Relaxed structures from a DFT study of N on O's site near the interface of SiO2 on the polar faces of Al0.25Ga0.75N

They can include metastable forms and reference structures, such as a clean host or a free molecule. Learned potentials proposed many of the starting structures, and made any amorphous part.

A periodic cell (Al20Ga59H6N76O72Si33, charge +2, net moment 1 μB), relaxed in r2SCAN:
266
Lattice="11.4786 0 0 -0.4415 11.4701 0 0.8757 -0.6175 24.9292" pbc="T T T"
N 8.452 7.23 0.458
N 2.278 8.805 0.467
N 9.388 4.17 0.632
N 6.225 4.903 0.719
N 3.292 5.708 0.706
N 0.136 6.432 0.699
N 5.386 7.957 0.677
N 1.959 0.412 0.809
N 1.034 3.393 0.821
N 10.724 9.575 0.816
N 7.743 10.393 0.796
N 4.6 11.052 0.781
N 10.415 1.131 0.866
N 7.218 1.909 0.852
N 4.117 2.664 0.909
Ga 8.022 5.428 1.225
Ga 10.271 7.717 1.218
Ga 11.138 4.687 1.335
Ga 1.896 7 1.284
Ga 7.191 8.561 1.299
Ga 4.053 9.259 1.308
Al 1.034 10.058 1.269
Ga 6.8 0.117 1.445
Ga 3.74 0.859 1.439
Al 0.629 1.648 1.422
Ga 9.029 2.397 1.358
Ga 2.787 3.97 1.416
Al 5.009 6.185 1.372
Al 9.465 10.871 1.404
Ga 5.899 3.179 1.487
N 8.024 5.462 3.21
N 10.263 7.731 3.193
N 7.142 8.51 3.24
N 1.09 9.997 3.183
N 0.634 1.644 3.285
N 8.972 2.413 3.304
N 2.807 4.005 3.343
N 11.162 4.69 3.269
N 4.998 6.232 3.268
N 1.96 7.017 3.255
N 4.086 9.226 3.268
N 9.429 10.809 3.277
N 6.767 0.107 3.353
N 3.712 0.872 3.352
N 5.899 3.219 3.392
Ga 1.926 0.33 3.907
Ga 10.32 1.138 3.906
Ga 1.027 3.44 3.935
Ga 9.381 4.218 3.906
Al 6.311 4.99 3.913
Al 3.253 5.758 3.912
Ga 0.148 6.485 3.87
Ga 8.5 7.235 3.875
Al 5.417 7.993 3.886
Al 2.355 8.764 3.902
Ga 10.766 9.514 3.851
Ga 7.66 10.284 3.932
Ga 7.212 1.904 3.975
Ga 4.119 2.683 3.974
Ga 4.565 11.024 3.961
N 1.922 0.348 5.84
N 10.308 1.132 5.837
N 6.313 4.986 5.806
N 3.221 5.774 5.812
N 0.179 6.464 5.839
N 8.508 7.257 5.824
N 5.404 8.037 5.789
N 2.387 8.752 5.82
N 10.764 9.528 5.801
N 7.182 1.861 5.9
N 4.108 2.672 5.898
N 0.989 3.459 5.862
N 9.431 4.228 5.851
N 7.612 10.32 5.873
N 4.586 11.017 5.907
Al 11.172 4.712 6.442
Al 1.916 6.998 6.436
Ga 10.289 7.748 6.436
Ga 9.419 10.803 6.431
Al 6.757 0.106 6.485
Ga 3.69 0.861 6.484
Ga 0.599 1.644 6.463
Ga 8.972 2.416 6.451
Ga 5.892 3.207 6.503
Ga 2.77 3.98 6.465
Ga 8.068 5.475 6.506
Ga 5.001 6.256 6.514
Ga 7.167 8.515 6.499
Al 4.127 9.261 6.47
Ga 1.044 10.037 6.47
N 11.174 4.691 8.326
N 1.924 6.991 8.345
N 6.747 0.126 8.374
N 3.663 0.909 8.431
N 0.633 1.606 8.4
N 8.964 2.403 8.368
N 2.803 3.944 8.397
N 10.261 7.769 8.378
N 4.164 9.24 8.385
N 9.415 10.796 8.361
N 5.856 3.242 8.454
N 8.021 5.451 8.457
N 5.049 6.257 8.507
N 7.126 8.49 8.459
N 1.055 10.104 8.45
Ga 0.112 6.482 8.945
Al 1.945 0.408 9.012
Ga 10.298 1.127 8.96
Ga 7.198 1.921 9.027
Al 4.106 2.697 8.95
Ga 1.023 3.42 9.027
Ga 9.408 4.184 9.01
Ga 2.384 8.774 8.967
Ga 10.725 9.538 9.012
Ga 7.637 10.297 8.986
Ga 4.549 11.058 9.028
Al 6.311 4.965 9.145
Ga 3.263 5.706 9.056
Ga 8.505 7.24 9.091
Al 5.417 8.017 9.163
N 4.071 2.739 10.791
N 10.294 1.145 10.864
N 9.428 4.117 10.92
N 0.148 6.515 10.868
N 7.667 10.302 10.904
N 1.966 0.425 10.967
N 7.244 1.919 10.985
N 0.993 3.343 10.967
N 3.19 5.752 11.045
N 8.535 7.23 11.031
N 2.352 8.741 10.97
N 10.747 9.574 10.997
N 4.522 11.039 10.998
N 6.305 4.94 11.115
N 5.352 8.08 11.146
Al 1.86 6.981 11.248
Ga 1.057 10.092 11.324
Ga 6.766 0.119 11.516
Ga 3.793 1.001 11.495
Al 0.541 1.589 11.537
Al 9.009 2.389 11.547
Ga 11.191 4.694 11.507
Ga 9.404 10.858 11.482
Ga 5.808 3.089 11.578
Ga 7.223 8.528 11.649
Ga 2.739 3.912 11.67
Ga 8.157 5.406 11.672
Ga 10.309 7.746 11.734
Ga 4.967 6.229 11.826
Al 4.004 9.361 11.751
O 5.066 1.941 13.035
O 11.736 1.057 13.17
O 9.271 2.14 13.246
H 2.798 3.78 13.19
H 10.545 7.889 13.241
O 6.884 -0.211 13.288
O 11.403 5.121 13.255
O 3.258 9.714 13.342
O 8.704 5.205 13.386
O 7.628 8.856 13.418
O 9.132 11.047 13.599
O 4.93 6.064 13.66
Si 10.305 1.11 13.913
Si 7.602 10.363 13.939
Si 10.101 5.195 14.187
Si 5.191 2.239 14.634
O 6.313 3.427 14.763
O 3.247 7.627 14.905
Si 3.239 9.228 14.893
Si 4.134 6.282 15.044
O 3.724 2.578 15.214
O 10.201 3.974 15.242
O 10.094 6.511 15.17
O 3.039 5.104 15.322
O 5.702 0.981 15.535
O 10.591 1.405 15.476
O 7.178 10.511 15.509
O 4.591 9.837 15.563
O 1.164 3.134 15.756
Si 2.7 3.631 15.894
O 7.719 5.566 15.881
O 1.986 9.635 15.861
Si 5.677 10.954 15.858
Si 11.064 2.88 16.02
Si 7.085 4.06 16.048
Si 8.927 6.628 16.257
O 5.066 6.488 16.395
O 8.623 8.237 16.454
O 10.958 9.6 16.535
O 8.127 2.979 16.657
Si 0.992 9.417 17.125
O 5.942 4.191 17.2
Si 9.52 9.342 17.228
O 2.98 3.652 17.478
O 8.726 10.764 17.46
O 10.582 2.946 17.588
O 5.532 10.892 17.589
Si 5.564 5.677 17.725
O 9.424 6.164 17.732
O 1.067 7.966 17.889
Si 9.013 2.946 18.017
O 1.316 10.571 18.249
O 6.879 6.234 18.538
N 6.667 -0.258 18.666
Si 8.472 -0.009 18.721
O 8.669 1.559 18.803
Si 3.045 4.585 18.775
O 4.353 5.541 18.783
O 9.839 8.9 18.758
O 1.749 5.547 18.88
Si 8.399 5.742 18.914
O 8.543 4.123 19.027
Si 1.324 7.065 19.229
O 4.411 1.012 19.417
Si 1.509 -0.388 19.771
Si 5.374 -0.183 19.925
O 1.928 1.155 20.043
O 3.161 3.496 19.968
O 2.581 7.763 19.987
O 4.341 9.796 19.993
Si 9.803 9.814 20.1
O 8.416 10.685 20.081
O 10.984 10.911 20.142
Si 3.328 1.939 20.271
O 8.885 6.432 20.283
O 11.536 6.936 20.255
Si 3.095 9.057 20.77
O 1.93 10.185 20.818
Si 10.134 7.125 21.039
O 9.893 8.72 21.253
O 5.983 0.248 21.364
O 3.973 1.937 21.776
O 3.544 8.654 22.267
Si 5.236 1.227 22.455
O 10.048 6.533 22.573
O 5.35 4.194 23.192
O 11.427 4.318 23.195
O 1.526 7.246 23.232
O 5.945 8.733 23.202
O 10.313 1.913 23.331
O 8.744 4.017 23.302
O 2.745 4.649 23.349
O 4.452 0.042 23.441
O 1.74 0.811 23.429
O 6.355 1.905 23.355
O 7.346 6.332 23.37
O 7.964 -0.534 23.509
O 4.63 6.609 23.519
O 8.607 8.428 23.528
O 10.182 10.472 23.492
Si 2.662 8.291 23.599
Si 10.201 3.457 23.741
Ga 7.006 3.749 23.725
Ga 1.177 5.521 23.684
Si 8.898 6.855 23.664
O 1.914 9.757 23.73
Ga 11.411 0.598 23.825
Si 4.192 5.06 23.837
Si 6.078 7.289 23.835
Ga 5.819 10.39 23.835
Si 8.736 9.968 23.945
Si 2.837 -0.201 23.986
H 1.956 2.79 24.726
H 11.558 9.029 24.723
H 8.043 1.226 24.76
H 5.118 2.066 24.824

A periodic cell (Al20Ga59H6N76O72Si33, charge +2, net moment 1 μB), relaxed in r2SCAN:
266
Lattice="11.4786 0 0 -0.4415 11.4701 0 0.8757 -0.6175 24.9292" pbc="T T T"
N 2.282 8.827 0.447
N 8.481 7.174 0.483
N 4.616 11.054 0.563
N 9.392 4.149 0.675
N 6.23 4.889 0.74
N 3.285 5.711 0.715
N 0.147 6.436 0.702
N 5.41 7.931 0.67
N 1.024 3.388 0.842
N 10.742 9.558 0.838
N 7.776 10.32 0.82
N 1.874 0.406 0.856
N 10.369 1.126 0.92
N 7.215 1.896 0.854
N 4.119 2.688 0.936
Ga 8.021 5.4 1.243
Ga 10.282 7.707 1.222
Ga 4.083 9.293 1.204
Ga 6.783 0.077 1.332
Ga 3.739 0.839 1.297
Ga 11.142 4.69 1.332
Ga 1.908 7.019 1.264
Ga 7.207 8.512 1.294
Al 1.038 10.06 1.28
Al 0.589 1.651 1.449
Ga 9.004 2.385 1.392
Ga 2.776 3.97 1.419
Al 5.009 6.172 1.366
Al 9.474 10.85 1.426
Ga 5.898 3.163 1.486
N 8.026 5.449 3.235
N 10.265 7.723 3.207
N 7.149 8.486 3.246
N 4.096 9.228 3.21
N 1.091 9.986 3.197
N 6.764 0.088 3.287
N 3.718 0.855 3.274
N 0.619 1.646 3.316
N 8.964 2.406 3.339
N 11.161 4.691 3.281
N 4.998 6.221 3.27
N 1.963 7.015 3.252
N 9.433 10.796 3.302
N 5.9 3.205 3.401
N 2.8 3.999 3.355
Ga 1.942 0.329 3.868
Ga 10.315 1.126 3.915
Ga 4.113 2.654 3.933
Ga 1.024 3.439 3.938
Ga 9.383 4.211 3.912
Al 6.309 4.977 3.909
Al 3.254 5.752 3.9
Ga 0.157 6.484 3.863
Ga 8.505 7.223 3.877
Al 5.413 7.99 3.855
Al 2.373 8.762 3.873
Ga 10.773 9.503 3.853
Ga 7.65 10.273 3.901
Ga 4.564 11.02 3.904
Ga 7.2 1.873 3.952
N 1.927 0.348 5.819
N 6.314 4.979 5.81
N 3.223 5.767 5.809
N 0.178 6.462 5.845
N 8.511 7.252 5.837
N 5.403 8.033 5.773
N 2.394 8.749 5.807
N 10.764 9.523 5.808
N 10.307 1.124 5.855
N 7.181 1.845 5.893
N 4.105 2.658 5.877
N 0.987 3.456 5.874
N 9.432 4.223 5.866
N 7.61 10.314 5.862
N 4.587 11.014 5.876
Ga 8.966 2.41 6.443
Ga 2.775 3.971 6.446
Al 11.174 4.711 6.442
Al 1.919 6.995 6.417
Ga 10.292 7.748 6.438
Al 4.13 9.262 6.445
Ga 1.049 10.039 6.446
Ga 9.414 10.792 6.427
Al 6.752 0.094 6.468
Ga 3.692 0.851 6.463
Ga 0.605 1.636 6.455
Ga 5.887 3.194 6.477
Ga 8.066 5.471 6.5
Ga 5 6.255 6.495
Ga 7.162 8.512 6.482
N 11.175 4.688 8.335
N 1.924 6.981 8.33
N 6.751 0.116 8.369
N 3.665 0.901 8.423
N 0.636 1.597 8.403
N 8.966 2.399 8.371
N 5.857 3.233 8.44
N 2.805 3.935 8.389
N 10.264 7.777 8.392
N 4.169 9.239 8.367
N 1.056 10.105 8.428
N 9.418 10.788 8.368
N 8.025 5.452 8.461
N 5.053 6.255 8.499
N 7.125 8.488 8.455
Al 4.109 2.686 8.938
Ga 0.119 6.481 8.937
Ga 2.38 8.773 8.929
Al 1.949 0.395 9.015
Ga 10.303 1.118 8.962
Ga 7.197 1.913 9.017
Ga 1.028 3.409 9.02
Ga 9.41 4.182 9.007
Ga 3.267 5.699 9.034
Ga 10.749 9.546 9.031
Ga 7.644 10.292 8.99
Ga 4.55 11.052 9.017
Al 6.31 4.956 9.127
Ga 8.508 7.247 9.09
Al 5.414 8.015 9.153
N 4.072 2.739 10.783
N 10.291 1.14 10.87
N 9.436 4.116 10.928
N 0.146 6.517 10.866
N 2.349 8.725 10.9
N 7.676 10.3 10.91
N 1.972 0.421 10.975
N 7.247 1.919 10.973
N 0.985 3.337 10.967
N 3.194 5.743 11.029
N 8.529 7.247 11.037
N 10.775 9.591 11.029
N 4.524 11.038 10.995
N 6.312 4.936 11.096
N 5.342 8.086 11.147
Al 1.868 6.98 11.216
Ga 1.105 10.086 11.411
Ga 6.769 0.121 11.521
Ga 3.796 1.003 11.496
Al 0.54 1.575 11.55
Ga 11.2 4.699 11.511
Ga 9.404 10.855 11.525
Al 9.003 2.381 11.559
Ga 5.81 3.088 11.58
Ga 2.743 3.911 11.656
Ga 8.139 5.425 11.663
Ga 10.314 7.758 11.733
Ga 7.205 8.547 11.681
Al 3.961 9.363 11.71
Ga 4.968 6.229 11.809
O 5.098 1.964 13.026
O 11.719 1.021 13.175
H 2.764 3.782 13.177
H 10.52 7.893 13.246
O 2.977 9.746 13.209
O 6.904 -0.148 13.289
O 9.289 2.154 13.254
O 11.396 5.144 13.256
O 8.713 5.219 13.369
O 7.584 8.893 13.447
O 4.998 6.017 13.631
O 9.105 11.058 13.668
Si 10.299 1.111 13.943
Si 7.547 10.394 14.012
Si 10.106 5.228 14.2
Si 5.223 2.234 14.64
O 3.261 7.627 14.693
O 6.387 3.386 14.792
Si 3.126 9.225 14.762
Si 4.159 6.306 14.98
O 3.741 2.637 15.147
O 10.193 4.007 15.246
O 10.085 6.559 15.158
O 4.519 9.864 15.244
O 3.042 5.155 15.264
O 5.637 0.965 15.548
O 10.609 1.449 15.493
O 7.067 10.513 15.565
O 1.178 3.188 15.709
Si 2.72 3.679 15.841
O 1.921 9.537 15.815
O 7.766 5.571 15.883
Si 5.527 10.91 15.914
Si 11.089 2.929 16.021
Si 7.13 4.058 16.077
O 5.076 6.547 16.336
Si 8.944 6.668 16.285
O 8.652 8.277 16.517
O 8.159 2.997 16.749
O 10.945 9.687 16.695
O 5.955 4.247 17.18
Si 1.01 9.395 17.158
O 3.029 3.7 17.41
Si 9.497 9.376 17.368
O 5.253 10.694 17.508
O 10.644 3.034 17.593
Si 5.597 5.748 17.678
O 9.466 6.19 17.743
O 8.644 10.756 17.689
O 1.066 7.942 17.92
Si 9.09 3.005 18.081
O 1.532 10.532 18.225
O 6.92 6.293 18.494
Si 3.129 4.594 18.732
O 4.386 5.621 18.729
O 8.876 1.631 18.929
O 1.814 5.52 18.88
Si 8.429 5.803 18.933
O 9.842 8.871 18.871
Si 5.285 -0.466 19.025
Si 8.652 0.068 19.035
O 8.592 4.188 19.072
O 4.493 0.92 19.163
Si 1.358 7.023 19.251
N 6.944 -0.09 19.445
Si 1.713 -0.386 19.742
O 4.386 9.67 19.787
O 3.355 3.461 19.855
O 2.102 1.167 19.968
O 2.565 7.757 20.041
Si 3.548 1.894 20.129
O 11.205 10.852 20.094
O 11.561 6.796 20.24
Si 10.019 9.779 20.209
O 8.892 6.517 20.299
O 8.737 10.771 20.348
Si 3.209 9.045 20.754
O 2.127 10.245 20.822
Si 10.207 7.072 21.072
O 10.157 8.676 21.343
O 4.323 1.907 21.532
O 5.826 -0.241 22.009
O 3.629 8.645 22.262
Si 5.258 1.153 22.59
O 10.104 6.419 22.573
O 6.141 8.627 23.122
O 5.341 4.16 23.232
O 1.539 7.293 23.233
O 11.483 4.251 23.271
O 2.749 4.685 23.335
O 6.452 1.92 23.364
O 10.197 1.898 23.37
O 8.775 4.085 23.366
O 7.395 6.247 23.387
O 8.2 -0.576 23.529
O 1.566 0.87 23.478
O 4.677 6.593 23.525
O 8.742 8.323 23.534
Ga 6.016 10.363 23.498
Si 2.675 8.358 23.573
O 10.337 10.351 23.59
O 4.161 0.564 23.703
Ga 7.017 3.718 23.724
Ga 1.184 5.55 23.677
Si 8.951 6.736 23.674
O 1.975 9.84 23.67
Si 10.204 3.445 23.784
Si 4.199 5.061 23.841
Si 6.143 7.23 23.82
Ga 11.294 0.588 23.871
Si 2.716 -0.082 24.026
Si 8.867 9.852 23.977
H 1.929 2.764 24.745
H 11.565 9.035 24.746
H 8.057 1.254 24.757
H 5.089 2.123 24.853

A periodic cell (Al20Ga59H6N76O72Si33, charge +3), relaxed in r2SCAN:
266
Lattice="11.4786 0 0 -0.4415 11.4701 0 0.8757 -0.6175 24.9292" pbc="T T T"
N 2.349 8.781 0.441
N 8.488 7.224 0.463
N 9.437 4.159 0.627
N 2.043 0.406 0.734
N 6.275 4.896 0.715
N 3.34 5.696 0.707
N 0.181 6.424 0.688
N 5.425 7.943 0.681
N 10.481 1.116 0.841
N 7.27 1.896 0.845
N 1.086 3.383 0.807
N 10.786 9.567 0.78
N 7.79 10.379 0.789
N 4.645 11.04 0.805
N 4.173 2.653 0.879
Ga 8.072 5.416 1.226
Ga 10.319 7.711 1.204
Al 1.103 10.042 1.216
Ga 9.088 2.381 1.342
Ga 11.187 4.678 1.327
Ga 1.941 6.994 1.274
Ga 7.231 8.55 1.303
Ga 4.093 9.24 1.318
Ga 6.854 0.108 1.448
Ga 3.79 0.856 1.438
Al 0.695 1.631 1.389
Ga 2.837 3.956 1.408
Al 5.053 6.173 1.376
Al 9.522 10.858 1.382
Ga 5.951 3.169 1.476
N 8.062 5.453 3.214
N 10.299 7.727 3.185
N 7.177 8.503 3.246
N 1.132 9.994 3.152
N 3.748 0.868 3.348
N 0.678 1.632 3.262
N 9.014 2.402 3.295
N 2.846 3.995 3.339
N 11.2 4.682 3.266
N 5.034 6.223 3.272
N 1.994 7.01 3.252
N 4.123 9.218 3.276
N 9.469 10.801 3.262
N 6.808 0.099 3.356
N 5.936 3.209 3.385
Ga 10.808 9.51 3.836
Ga 1.962 0.32 3.898
Ga 10.364 1.128 3.894
Ga 1.064 3.428 3.926
Ga 9.42 4.208 3.901
Al 6.347 4.981 3.913
Al 3.286 5.751 3.91
Ga 0.182 6.479 3.864
Ga 8.538 7.229 3.873
Al 5.451 7.985 3.891
Al 2.386 8.759 3.895
Ga 7.702 10.277 3.93
Ga 7.253 1.897 3.971
Ga 4.156 2.676 3.973
Ga 4.601 11.018 3.959
N 1.942 0.346 5.836
N 10.333 1.128 5.835
N 6.336 4.981 5.811
N 3.241 5.77 5.815
N 0.198 6.462 5.842
N 8.533 7.254 5.831
N 5.427 8.033 5.796
N 2.405 8.751 5.821
N 10.787 9.525 5.796
N 7.207 1.857 5.903
N 4.13 2.668 5.901
N 1.009 3.454 5.861
N 9.454 4.223 5.854
N 7.638 10.316 5.878
N 4.607 11.015 5.909
Al 11.194 4.709 6.443
Al 1.934 6.997 6.434
Ga 10.312 7.749 6.441
Ga 9.443 10.799 6.434
Al 6.777 0.101 6.487
Ga 3.709 0.856 6.486
Ga 0.621 1.64 6.468
Ga 8.995 2.411 6.453
Ga 5.913 3.202 6.503
Ga 2.789 3.976 6.464
Ga 8.09 5.472 6.507
Ga 5.021 6.253 6.514
Ga 7.188 8.512 6.502
Al 4.145 9.259 6.47
Ga 1.063 10.037 6.472
N 11.181 4.693 8.338
N 6.755 0.122 8.384
N 3.668 0.908 8.438
N 0.639 1.607 8.413
N 8.974 2.404 8.378
N 2.803 3.943 8.404
N 1.927 6.991 8.35
N 10.27 7.777 8.396
N 4.171 9.241 8.388
N 9.426 10.796 8.371
N 5.863 3.241 8.459
N 8.029 5.455 8.468
N 5.056 6.258 8.513
N 7.134 8.49 8.47
N 1.06 10.11 8.455
Al 1.951 0.408 9.035
Ga 10.306 1.123 8.979
Ga 7.203 1.919 9.032
Al 4.11 2.693 8.952
Ga 1.026 3.416 9.042
Ga 9.415 4.186 9.021
Ga 0.121 6.482 8.958
Ga 2.387 8.78 8.967
Ga 10.742 9.547 9.04
Ga 7.65 10.297 9
Ga 4.55 11.056 9.039
Ga 3.269 5.708 9.055
Ga 8.514 7.245 9.105
Al 6.312 4.965 9.15
Al 5.418 8.019 9.175
N 4.054 2.751 10.795
N 10.277 1.146 10.885
N 9.422 4.126 10.94
N 0.139 6.521 10.893
N 7.664 10.303 10.918
N 1.959 0.437 10.997
N 7.231 1.925 10.99
N 0.964 3.347 10.994
N 3.182 5.755 11.044
N 2.343 8.745 10.954
N 10.75 9.594 11.038
N 4.505 11.042 11.011
N 6.291 4.946 11.126
N 8.524 7.244 11.054
Al 1.859 6.993 11.247
N 5.335 8.089 11.164
Ga 1.071 10.102 11.389
Ga 6.752 0.121 11.524
Ga 3.79 1.015 11.531
Ga 9.384 10.863 11.546
Al 0.52 1.582 11.58
Al 8.988 2.392 11.572
Ga 5.793 3.096 11.596
Ga 11.178 4.708 11.552
Ga 2.731 3.924 11.663
Ga 8.124 5.423 11.69
Ga 7.198 8.545 11.688
Ga 4.947 6.245 11.849
Ga 10.303 7.76 11.752
Al 3.969 9.37 11.775
O 5.034 1.96 13.034
O 11.68 1.013 13.197
H 2.734 3.814 13.192
O 6.835 -0.18 13.287
O 9.261 2.166 13.266
O 11.308 5.141 13.304
H 10.496 7.903 13.27
O 3.093 9.706 13.323
O 8.63 5.179 13.409
O 7.557 8.882 13.456
O 4.874 6.092 13.677
O 9.046 11.064 13.667
Si 10.254 1.108 13.958
Si 7.492 10.383 14.015
Si 10.015 5.214 14.252
Si 5.13 2.219 14.654
O 6.267 3.391 14.83
O 3.149 7.628 14.908
Si 3.051 9.23 14.895
Si 4.064 6.302 15.062
O 3.635 2.59 15.155
O 9.959 6.561 15.191
O 10.124 4.013 15.325
O 2.974 5.114 15.314
O 5.571 0.946 15.532
O 10.537 1.433 15.512
O 4.364 9.87 15.583
O 6.998 10.486 15.561
O 1.091 3.167 15.8
O 1.711 9.579 15.789
Si 2.642 3.638 15.887
O 7.663 5.532 15.936
Si 5.493 10.929 16
Si 10.995 2.902 16.084
Si 7.029 4.022 16.126
Si 8.826 6.647 16.33
O 5 6.49 16.414
O 8.477 8.241 16.584
O 10.691 9.756 16.742
O 8.055 2.94 16.772
Si 0.78 9.431 17.124
O 5.877 4.192 17.257
Si 9.255 9.384 17.441
O 2.992 3.638 17.456
O 5.457 10.918 17.637
O 10.517 2.934 17.653
Si 5.514 5.692 17.753
O 9.373 6.16 17.779
O 0.847 7.956 17.85
O 8.294 10.676 17.859
Si 8.957 2.924 18.126
O 1.32 10.533 18.229
O 6.831 6.244 18.572
Si 3.006 4.587 18.746
O 1.699 5.537 18.765
O 4.299 5.56 18.809
O 9.674 8.865 18.921
Si 5.162 -0.302 19.017
O 4.262 1.032 19.035
O 8.662 1.571 18.994
Si 8.351 5.753 18.972
O 8.495 4.136 19.104
Si 1.229 7.035 19.149
Si 8.343 0.026 19.208
Si 1.502 -0.413 19.749
O 4.19 9.85 19.772
N 6.626 0.111 19.93
O 3.111 3.481 19.933
O 2.489 7.777 19.857
O 1.92 1.129 20.02
Si 3.331 1.906 20.082
O 10.988 10.899 20.11
O 11.504 6.804 20.226
Si 9.842 9.782 20.25
O 8.838 6.463 20.337
O 8.524 10.708 20.469
Si 3.05 9.045 20.654
O 1.889 10.161 20.82
Si 10.153 7.07 21.063
O 6.585 0.444 21.217
O 10.09 8.669 21.357
O 4.195 1.79 21.475
O 3.598 8.585 22.103
Si 5.406 1.198 22.297
O 10.067 6.47 22.596
O 5.391 4.177 23.2
O 11.489 4.292 23.187
O 1.626 7.209 23.194
O 5.936 8.717 23.217
O 4.614 -0.007 23.258
O 6.438 1.907 23.256
O 10.378 1.894 23.329
O 8.8 3.998 23.294
O 1.829 0.766 23.355
O 2.789 4.597 23.361
O 7.367 6.308 23.38
O 7.984 -0.555 23.518
O 4.641 6.601 23.512
Si 2.799 8.231 23.509
O 8.622 8.41 23.516
O 10.213 10.465 23.482
Si 10.259 3.439 23.733
Ga 7.063 3.774 23.711
Ga 1.229 5.502 23.671
Si 8.923 6.836 23.673
O 2.081 9.716 23.664
Ga 11.487 0.578 23.795
Si 4.227 5.038 23.843
Si 6.102 7.273 23.843
Si 2.946 -0.229 23.899
Si 8.771 9.952 23.936
Ga 5.85 10.364 23.876
H 2.011 2.803 24.713
H 11.611 9.007 24.686
H 8.098 1.211 24.752
H 5.152 2.055 24.792
